{"compound": "Ga2RuCa2", "space_group": "Immm, No. 71", "method": "r2SCAN", "width of the hyperbolic frequency range [eV]": 0.00, "average interband contribution to Im(ε) in the 800–2500 nm range": 25}
{"compound": "IrRh5V2", "space_group": "Amm2, No. 38", "method": "r2SCAN", "V 3d projected DOS at the Fermi level (states/eV per V atom)": 0.45, "Rh 4d projected DOS at the Fermi level (states/eV per Rh atom)": 0.49, "Ir 5d projected DOS at the Fermi level (states/eV per Ir atom)": 0.43}
{"compound": "In4Ti2Zr", "space_group": "I4/mmm, No. 139", "method": "r2SCAN", "number of 4d electrons per zirconium atom in filled states": 3.1, "Zr 4d-band center vs. EF (occupied states) [eV]": -1.49, "number of 3d electrons per titanium atom in filled states": 2.9, "Ti 3d-band center vs. EF (occupied states) [eV]": -1.39, "number of 5s electrons per indium atom in filled states": 1.1, "In 5s-band center vs. EF (occupied states) [eV]": -6.26}
{"compound": "Zr2Rh3Ir3", "space_group": "Pmmm", "method": "r2SCAN", "width of the hyperbolic frequency range [eV]": 0.00, "average interband contribution to Im(ε) in the 800–2500 nm range": 40}
{"compound": "RbGeVSe3", "space_group": "P2_1/m, No. 11", "method": "r²SCAN+rVV10", "VB effective density of states at 300 K [cm⁻³]": 3.4e+19, "separation of the two highest valence bands in the VBM spin channel [eV]": 0.50, "absolute energy difference between the majority- and minority-spin VBMs [eV]": 0.15}
{"compound": "GdSO3F", "space_group": "P2_1/m, No. 11", "method": "r2SCAN", "TCW [K]": -1.0}
{"compound": "Al2Co2La2C", "space_group": "C2/m, No. 12", "method": "r2SCAN", "Vzz(C) [×10²¹ V/m²]": -3.17, "(Vxx − Vyy)/Vzz at the C site": 0.21}
{"compound": "Cr2LaKO8", "space_group": "P2_1/c, No. 14", "method": "r2SCAN", "E(VB) − E(VB−1) [eV]": 0.00}
{"compound": "WTi", "space_group": "Cmmm, No. 65", "method": "r2SCAN", "Drude plasma energy ħΩ_p [eV]": 3.68, "rms Fermi velocity ⟨v_F²⟩^(1/2) [×10⁵ m/s]": 2.81, "ρ·λ [×10⁻¹⁶ Ω m²]": 11.6, "ωp,min [eV]": 3.53, "maximum Drude plasma frequency [eV]": 3.93, "resistivity–mean free path product along the best axis [×10⁻¹⁶ Ω m²]": 10.7}
{"compound": "Al3CrV12", "space_group": "Pmmm, No. 47", "method": "r2SCAN", "Vzz(Cr) [×10²¹ V/m²]": -0.69, "(Vxx − Vyy)/Vzz at the Cr site": 0.41, "Cr NQCC (absolute value) [MHz]": 2.49, "frequency of the uppermost Cr NQR line [MHz]": 1.28}
{"compound": "LaNi2RhGa4", "space_group": "R-3m", "method": "r2SCAN", "number of 4d electrons per rhodium atom in filled states": 8.4, "Rh 4d-band center vs. EF (occupied states) [eV]": -3.08, "number of 4s electrons per gallium atom in filled states": 1.1, "Ga 4s-band center vs. EF (occupied states) [eV]": -6.91, "number of 4p electrons per gallium atom in filled states": 2.2, "Ga 4p-band center vs. EF (occupied states) [eV]": -3.58}
{"compound": "RbLiCmO3", "space_group": "Cmcm, No. 63", "method": "r2SCAN", "Cm-site μ_spin magnitude (incl. SO coupling) [Bohr magnetons]": 5.41, "total spin magnetic moment with spin-orbit coupling [μB per formula unit]": 5.82}
{"compound": "InMgNaCl6", "space_group": "P-31c, No. 163", "method": "r²SCAN+rVV10", "Mg NQCC (absolute value) [MHz]": 0.321, "frequency of the uppermost Mg NQR line [MHz]": 0.096, "Vzz(In) [×10²¹ V/m²]": 0.80, "(Vxx − Vyy)/Vzz at the In site": 0.00, "In NQCC (absolute value) [MHz]": 14.9, "frequency of the uppermost In NQR line [MHz]": 2.48}
{"compound": "IrFe3Ta2", "space_group": "P6_3/mmc, No. 194", "method": "r2SCAN", "Drude plasma energy ħΩ_p [eV]": 2.31, "rms Fermi velocity ⟨v_F²⟩^(1/2) [×10⁵ m/s]": 1.90, "ρ·λ [×10⁻¹⁶ Ω m²]": 18.6, "ωp,min [eV]": 2.30, "maximum Drude plasma frequency [eV]": 2.33, "resistivity–mean free path product along the best axis [×10⁻¹⁶ Ω m²]": 17.5}
{"compound": "SeI2Cl6", "space_group": "C2/c, No. 15", "method": "r²SCAN+rVV10", "mean atomic volume [A^3/atom]": 31.7}
{"compound": "Ag2NiF8", "space_group": "P21/c", "method": "HSE06", "computed bandgap energy [eV]": 2.30}